| compound | space group | case | method | result | observed |
|---|---|---|---|---|---|
| Y3LuCo4C4 | I-42m | - | DFT-HSE06 | density of states within about 0.4 eV of the Fermi level 0.315 states/eV per atom; spin polarisation near the Fermi level -31.10 %; largest spin moment on one atom 2.018 μB | - |
| Mo2 V3 | I4/mmm, no. 139 | - | HSE12+SOC | computed band gap 0.00 eV | - |
| Mg5SSe4 | Immm | at 6 GPa | DFT-HSE06 | computed band gap 2.85 eV | - |
| tricalcium dinitride | P-3m1, no. 164 | -1.2% biaxial strain in the (10-10) plane | DFT-HSE06 | computed band gap 2.77 eV | unstrained Ca3N2 (α, anti-bixbyite, Ia-3): band gap 1.55 eV |